Calculated properties

a-As<sub>34</sub>Ge<sub>15</sub>Se<sub>51</sub>
functional: r2SCAN+rVV10
remark: a learned potential made the glass
isochoric specific heat capacity from harmonic phonons at 100 K: 0.220 J/(g K)
isochoric specific heat capacity from harmonic phonons at 150 K: 0.266 J/(g K)
isochoric specific heat capacity from harmonic phonons at 200 K: 0.288 J/(g K)
isochoric specific heat capacity from harmonic phonons at 250 K: 0.301 J/(g K)
isochoric specific heat capacity from harmonic phonons at 300 K: 0.308 J/(g K)
isochoric specific heat capacity from harmonic phonons at 400 K: 0.315 J/(g K)

a-La<sub>2</sub>O<sub>3</sub>-SiO<sub>2</sub>-Al<sub>2</sub>O<sub>3</sub> (28.7 mol% La<sub>2</sub>O<sub>3</sub> and 18.4 mol% Al<sub>2</sub>O<sub>3</sub>, balance SiO<sub>2</sub>)
functional: r2SCAN+rVV10
remark: a learned potential made the glass
isochoric specific heat capacity from harmonic phonons at 100 K: 0.201 J/(g K)
isochoric specific heat capacity from harmonic phonons at 150 K: 0.294 J/(g K)
isochoric specific heat capacity from harmonic phonons at 200 K: 0.368 J/(g K)
isochoric specific heat capacity from harmonic phonons at 250 K: 0.426 J/(g K)
isochoric specific heat capacity from harmonic phonons at 300 K: 0.472 J/(g K)
isochoric specific heat capacity from harmonic phonons at 400 K: 0.538 J/(g K)

amorphous Al57Mg33Si10 oxide
functional: r2SCAN+rVV10
remark: a learned potential made the glass
isochoric specific heat capacity from harmonic phonons at 500 K: 1.03 J/(g K)
isochoric specific heat capacity from harmonic phonons at 600 K: 1.08 J/(g K)

a-Ag<sub>20</sub>Ge<sub>19</sub>S<sub>50</sub>Si<sub>11</sub>
functional: r2SCAN+rVV10
remark: a learned potential made the glass
isochoric specific heat capacity from harmonic phonons at 500 K: 0.439 J/(g K)
isochoric specific heat capacity from harmonic phonons at 600 K: 0.444 J/(g K)

a-Si<sub>0.78</sub>B<sub>0.12</sub>Al<sub>0.1</sub>O<sub>1.89</sub>
functional: r2SCAN+rVV10
remark: a learned potential made the glass; the cells have voids
isochoric specific heat capacity from harmonic phonons at 100 K: 0.270 J/(g K)
isochoric specific heat capacity from harmonic phonons at 150 K: 0.422 J/(g K)
isochoric specific heat capacity from harmonic phonons at 200 K: 0.551 J/(g K)
isochoric specific heat capacity from harmonic phonons at 250 K: 0.660 J/(g K)
isochoric specific heat capacity from harmonic phonons at 300 K: 0.753 J/(g K)
isochoric specific heat capacity from harmonic phonons at 400 K: 0.896 J/(g K)

amorphous Ge24As12Te64
functional: r2SCAN+rVV10
remark: a learned potential made the glass
isochoric specific heat capacity from harmonic phonons at 100 K: 0.181 J/(g K)
isochoric specific heat capacity from harmonic phonons at 150 K: 0.205 J/(g K)
isochoric specific heat capacity from harmonic phonons at 200 K: 0.215 J/(g K)
isochoric specific heat capacity from harmonic phonons at 250 K: 0.220 J/(g K)
isochoric specific heat capacity from harmonic phonons at 300 K: 0.224 J/(g K)
isochoric specific heat capacity from harmonic phonons at 400 K: 0.227 J/(g K)

a-C<sub>0.58</sub>H<sub>0.23</sub>Si<sub>0.13</sub>N<sub>0.06</sub> (2.253 g/cm3)
functional: r2SCAN+rVV10
remark: a learned potential made the glass
isochoric specific heat capacity from harmonic phonons at 100 K: 0.179 J/(g K)
isochoric specific heat capacity from harmonic phonons at 150 K: 0.344 J/(g K)
isochoric specific heat capacity from harmonic phonons at 200 K: 0.513 J/(g K)
isochoric specific heat capacity from harmonic phonons at 250 K: 0.677 J/(g K)
isochoric specific heat capacity from harmonic phonons at 300 K: 0.830 J/(g K)
isochoric specific heat capacity from harmonic phonons at 400 K: 1.09 J/(g K)

a-B<sub>2</sub>O<sub>3</sub>-Al<sub>2</sub>O<sub>3</sub>-BaO (21.8 mol% Al<sub>2</sub>O<sub>3</sub> and 18.2 mol% BaO, balance B<sub>2</sub>O<sub>3</sub>)
functional: r2SCAN+rVV10
remark: a learned potential made the glass
isochoric specific heat capacity from harmonic phonons at 100 K: 0.271 J/(g K)
isochoric specific heat capacity from harmonic phonons at 150 K: 0.395 J/(g K)
isochoric specific heat capacity from harmonic phonons at 200 K: 0.505 J/(g K)
isochoric specific heat capacity from harmonic phonons at 250 K: 0.601 J/(g K)
isochoric specific heat capacity from harmonic phonons at 300 K: 0.684 J/(g K)
isochoric specific heat capacity from harmonic phonons at 400 K: 0.815 J/(g K)